DFT results

[r²SCAN] SrRh2B2 (Fddd): volumetric mass density = 6.94 g/cm³, formation energy ΔE_cp relative to the most competing phases = -38 meV atom⁻¹, crystal binding energy relative to isolated atoms = 5.66 eV atom⁻¹, Fermi-level density of states = 0.18 per eV per atom
[G₀W₀@r²SCAN] valentinite (Sb2O3), start: r²SCAN: lowest direct r2SCAN+G0W0 bandgap = 3.50 eV, E_g,dir − E_g (G0W0 on r2SCAN) = 0.00 eV [observed: optical gap 3.3 eV (orthorhombic)]
[r²SCAN+rVV10] Li2HgCl2 (I4/mmm): volumetric mass density = 4.57 g/cm³, formation energy ΔE_cp relative to the most competing phases = 95 meV atom⁻¹, crystal binding energy relative to isolated atoms = 2.93 eV atom⁻¹
[PBEsol] Li2NiGa (F-43m): formation energy from the elements = -0.3 eV atom⁻¹
[linear response in r²SCAN] YScRu2Rh2 (Imm2): electron-phonon mass enhancement parameter λ = 0.59
[HSE06] KGaTe2 (I-42d): theoretical lowest direct bandgap = 2.13 eV
[r²SCAN+rVV10] ScCuSi (Pnma): volumetric mass density = 4.90 g/cm³, formation energy ΔE_cp relative to the most competing phases = -41 meV atom⁻¹, crystal binding energy relative to isolated atoms = 5.09 eV atom⁻¹, Fermi-level density of states = 0.30 per eV per atom [observed: density 4.81 g/cm³ (TiNiSi type, X-ray density, X-ray diffraction)]
[PBE] NaLiSe (Pnma): magnetic moment per atom = 0.0 Bohr magnetons per atom
[PBEsol] Sc2PtAu (P4/mmm): magnetic moment per atom = 0.0 Bohr magnetons per atom
[r²SCAN+rVV10] InGaS2 (R3m): formation energy from the elements = -0.7 eV atom⁻¹
[r²SCAN+rVV10] BaPdBi (P-6m2): cell volume per atom = 31 Å3/atom
[r²SCAN] Bi2CdSe3Cl2 (C2/m): magnetic moment per atom = 0.0 Bohr magnetons per atom
[r²SCAN] NaSbF6 (R-3): volumetric mass density = 3.54 g/cm³, formation energy ΔE_cp relative to the most competing phases = -193 meV atom⁻¹, crystal binding energy relative to isolated atoms = 3.84 eV atom⁻¹
[r²SCAN with spin-orbit coupling] AuGaTe2 (I-42d): band gap calculated with r2SCAN including spin-orbit coupling = 0.02 eV, topological gap Δ_topo at the r2SCAN level = 0.02 eV
[r²SCAN] beta-GaSe: CBM effective mass = 0.24 m₀ [observed: electron mass 1.6 m_e (hexagonal, along c)]
[HSE06] ZrIBr (Pnma): theoretical band gap E_g = 0.9 eV
[r²SCAN] Be2TiN2 (P-3m1): formation energy from the elements = -1.2 eV atom⁻¹
[r²SCAN] GeMoN2S (P3m1): magnetic moment per atom = 0.0 Bohr magnetons per atom
[r²SCAN+rVV10] LiCu3HfTe4 (P-43m): volumetric mass density = 6.43 g/cm³, formation energy ΔE_cp relative to the most competing phases = 56 meV atom⁻¹, crystal binding energy relative to isolated atoms = 3.93 eV atom⁻¹
[Boltzmann equation in PET-MAD, on a structure that the potential relaxed and DFT didn't] RaBrF (P4/nmm), temperature: 300: MLIP-BTE fraction of phonon thermal conductivity arising from intermode tunneling at 300 K = 14 %, four-phonon scattering rate normalized to the total rate for heat-carrying phonons at 300 K (BTE with MLP force constants) = 26 %, phonon mean-free-path at a normalised accumulated thermal conductivity of 0.5 at 300 K (Peierls–Boltzmann equation, ML interatomic potential) = 6.5 nm
[r²SCAN+rVV10] CsBSe2 (C2/c): pressure coefficient of the mean refractive index = 50.21 10⁻³ per GPa, max. stress optical coefficient (SOC) = 39.2 per TPa, maximum acousto-optic figure of merit M_2 for longitudinal waves = 122 10⁻¹⁵ s³/kg, Brillouin figure (n⁷p²/ρv)_max = 1308.1 10⁻⁹ m² s/kg
[r²SCAN+D3] XeCl2 (Ibam): magnetic moment per atom = 0.0 Bohr magnetons per atom
[HSE06] Rb2In4O7 (P-31m): theoretical lowest direct bandgap = 3.11 eV
[r²SCAN] NaRhH3 (Pm-3m): r2SCAN square-wire resistivity ρ (w = 8 nm, T = 300 K) = 3.8 μΩ-cm
[Boltzmann equation in r²SCAN] ThGeO4 (I41/amd), temperature: 300: r²SCAN-calculated mean κ_ph at 300 K = 11.17 W m⁻¹ K⁻¹
[r²SCAN+rVV10] InGa2Se3 (P1): cell volume per atom = 26 Å3/atom
[r²SCAN] Hf4In5Al (P4/m): fraction of incident solar radiation absorbed by a flat surface = 45 %, plasmonic figure of merit −ε′/ε″ at 800 nm = 0.00, reflectance at 800 nm = 52 %, visible light transmittance of a film 10 nm thick = 21 %
[HSE06 with spin-orbit coupling] GaPH3I3 (R3): HSE06 spin splitting at the conduction band minimum = 0.000 meV, HSE06 band gap including spin-orbit coupling = 2.95 eV, uniaxial share of the spin texture around the valence band maximum, calculated with HSE06 = 50 %, HSE06 spin-splitting energy ΔE at the VBM = 33 meV, Rashba parameter at the conduction band minimum (HSE06) = 0.02 eV Å, α_R (VBM, HSE06) = 0.37 eV Å
[r²SCAN+rVV10] BaCaNCl (P21/m), non-spin-polarized: cell volume per atom = 23 Å3/atom
[r²SCAN+rVV10] Li7F (P-3m1): volumetric mass density = 0.83 g/cm³, formation energy ΔE_cp relative to the most competing phases = 36 meV atom⁻¹, crystal binding energy relative to isolated atoms = 2.29 eV atom⁻¹, Fermi-level density of states = 0.32 per eV per atom
[r²SCAN] AlGeF5 (P21): cell volume per atom = 13 Å3/atom
[DD-r²SCANH with spin-orbit coupling] SnBrF3 (P4/nmm): minimum direct energy gap less the fundamental gap with the dielectric-dependent hybrid DD-r²SCANH = 0.00 eV